Simulation summary

With PET-OMat-S (machine-learned potential), we obtain for chalcopyrite AgInS2(110) (6.3 Å film) a surface energy per unit area of 0.35 J/m2. Calculations on ordered W0.5Mo0.5(010) in Cmmm, No. 65 (6.7 Å film) with DFT-PBEsol yield a mean nearest-neighbour (NN) spacing of 2.660 Å, a slab thickness between the outermost nuclei of 4.301 Å and a shortest interatomic distance of 2.658 Å. Calculations on a neutral Se vacancy (site 3 of 6) in a sheet of Bi3SbSe6 (20-atom cell, from the pure elements) with PBE+D3(BJ) (remark: doubtful: it includes the strain energy of another functional's geometry) yield a formation energy E_f of 2.22 eV. Calculations on ordered In0.4Ga0.6P(100) in Imm2, No. 44 (8.0 Å film) with PBE0@PBE yield a calculated minimum direct band gap of 2.710 eV. Experimentally, In0.4Ga0.6P (alloy, F-43m) has a band gap of 1.85 eV (approximate; 30-35 nm film made by In ion implantation of GaP(111) and annealing). Calculations on monoclinic AlGaO3 with DFT-PBEsol yield a mean nearest-neighbour (NN) distance of gallium for a coordination number of 4 of 1.966 Å and a mean nearest-neighbour (NN) distance of aluminum for a coordination number of 4 of 1.776 Å. With optB86b-vdW, we obtain for a (001) film of MoSi2 (about 8 Å thick, with Al for the outermost Si) an E_vac − EF of 3.49 eV. Calculations on InGa2Al4PAs6 in Cm, No. 8 with GFN1-xTB (tight binding) yield a polycrystalline shear modulus in the Voigt-Reuss-Hill approximation of 26.95 GPa, an aggregate Young's modulus Y (VRH) of 70.98 GPa and a highest phonon frequency at q = 0 for the cell used in the calculation of 401.3 cm-1. With DFT (r2SCAN), we obtain for ZrSe2 in P21/c, No. 14 a highest phonon frequency at q = 0 for the cell used in the calculation of 246.6 cm-1. Calculations on neutral Cr on the W site in WCrS2Se2 in P3m1, No. 156 (24-atom cell, from the pure elements) with PBE+D3(BJ) yield a formation energy E_f of 0.37 eV. Calculations on Sc4InAl2N7 in R3m, No. 160 with PET-OMAD-S (machine-learned potential) yield an elastic stiffness constant C44 of 112.3 GPa and a Poisson's ratio from the Hill-averaged bulk and shear moduli of 0.245. Calculations on a (111) film of NiSi2 (about 12 Å thick, with Cu for the outermost Si) with rSCAN yield a calculated energy band gap of 0.00 eV. Calculations on S substituting for F in alpha-CaF2 (1 in 16) with vdW-DF-cx yield a total spin magnetic moment of the cell of 1 μ_B and a largest on-site spin moment of 0.464 μ_B.